Crystal; Space group; Functional; Remark; m_e* [m_0]
Ca1 P2 Si1; I-42d; TASK; -; 0.62
Cs3LuBrCl5; P1; PBEsol+D3; -; 0.42
Cs2 O6 Te1 Ti1; Fm-3m; LDA; -; 0.46
Cl2 F4 Pt1 Rb2; I4/mmm; r²SCAN; -; 0.77
Bi3 Sb1 Se2 Te4; R3m; LDA; -; 0.13
Na2 P1 S4 Sc1; P2/m; r²SCAN; -; 0.30
Lu1 O5 S1 Sb1 Zn2; P1; LDA; -; 0.24
KAgTe; P-6m2; MN15-L; -; 0.09
Cd1 Cl6 Na1 Sc1; P3; r²SCAN+SOC; -; 2.11
Hf1 N2 Zn1; I-42d; r²SCAN; -; 0.61
As1 B12 P1; R3m; MVS; -; 0.34
Ag1 I6 In1 Na1 Y1; R3; HSE06; doubtful; 0.92
Rb2Ga2Br5Cl; P1; LDA; -; 0.71
Hg2 Mg1 Te3; Cmc2_1; PBEsol; -; 0.04
Cs1 K1 O1; R3m; TASK; -; 0.55
KTlInNbTe4; I222; TASK; doubtful; 1.26